DFT results

GaS3Sb3SeTe2 (Cm) was studied in DFT (LDA) (remark: doubtful: it includes the strain energy of another functional's geometry), where its E_mix (ref. Sb3GaSe4Te2 and Sb3GaS4Te2, both Cm) equals 12.76 meV/atom.